First-principles data

compound	case	theory	remark	energy relative to the wurtzite phase [meV per formula unit]
beryllium and hafnium co-doped GaN, rocksalt phase, at 25% and 25% of the cation sites, respectively	stress-free, one quasi-random Ga24Be12Hf12N48 cell	HSE06 on r2SCAN+rVV10 geometries	the same calculation in r2SCAN+rVV10 missed its lab check	426.4
rock salt ZnO with Se on 8.33% of the anion sites	stress-free, Zn48O44Se4 cell	r2SCAN+rVV10	this method missed its lab check	242.8
rock salt Al0.75Sc0.25N with Ca on 8.33% of the cation sites and Zr on 8.33% of the cation sites	stress-free, one quasi-random Al28Sc12Zr4Ca4N48 cell	DFT (PBEsol)	the same calculation in r2SCAN+rVV10 missed its lab check	34.7
layered hexagonal AlN co-doped with 16.7 cat% Mg and 16.7 cat% Sn, held flat	stress-free, one quasi-random Al32Mg8Sn8N48 cell	DFT-LDA	not checked against measurements	193.0
rock salt ZnO with Na on 25% of the cation sites and Al on 25% of the cation sites	stress-free, one quasi-random Zn24Na12Al12O48 cell	r2SCAN meta-GGA	the same calculation in r2SCAN+rVV10 missed its lab check	-7.6
layered hexagonal (held flat) ZnO with Li on 8.33% of the cation sites and Y on 8.33% of the cation sites	stress-free, one quasi-random Zn40Li4Y4O48 cell	HSE06 on r2SCAN+rVV10 geometries	not checked against measurements	78.1
rock salt ZnO with Na on 8.33% of the cation sites and Ga on 8.33% of the cation sites	stress-free, one quasi-random Zn40Na4Ga4O48 cell	r2SCAN+rVV10	this method missed its lab check	63.7
Hf-doped rocksalt ZnO with Hf on 4.17% of cation sites and charge-compensating cation vacancies on 4.17%	stress-free, one quasi-random Zn44Hf2O48 cell	HSE06 on r2SCAN+rVV10 geometries	the same calculation in r2SCAN+rVV10 missed its lab check	172.8
layered hexagonal (held flat) AlN with Ga on 8.33% of the cation sites and Gd on 8.33% of the cation sites	stress-free, one quasi-random Al40Ga4Gd4N48 cell	DFT-LDA	not checked against measurements	224.9
zinc blende GaN with Li on 8.33% of the cation sites and Zr on 16.7% of the cation sites	stress-free, one quasi-random Ga36Zr8Li4N48 cell	r2SCAN meta-GGA	not checked against measurements	79.4
zinc blende GaN co-doped with 12.5% Be and 12.5% Sn on the cation sites	stress-free, one quasi-random Ga36Be6Sn6N48 cell	DFT-LDA	not checked against measurements	-17.5
rocksalt Al<sub>0.75</sub>Sc<sub>0.25</sub>N co-doped with 2.08% Hf on the cation sublattice and 2.08% C on the anion sublattice	stress-free, one quasi-random Al35Sc12HfCN47 cell	DFT-LDA	the same calculation in r2SCAN+rVV10 missed its lab check	49.2